With r2SCAN+rVV10, we obtain for the etch step *Ga + *NH2 + HCl(g) → *Ga-Cl + NH3(g) (HCl turning NH2 into NH3) on GaN(0001) surface with 3/4 ML NH₂ and 1/4 ML NH₃ atop the surface Ga atoms (in-plane supercell area: 1.05 nm2) (remark: the polar slab has an unscreened field; the saddle covers only a later part of the step; the saddle may be that of another motion) a Ga-Cl separation at the saddle point (bond formed in the reaction) of 3.88 Å, a N-H separation at the saddle point (bond formed in the reaction) of 1.05 Å, a Cl-H separation at the saddle point (bond broken in the reaction) of 3.46 Å, a N-Ga separation at the saddle point (bond broken in the reaction) of 1.99 Å and a lower bound on the magnitude of the transition-state imaginary frequency of 149 cm-1.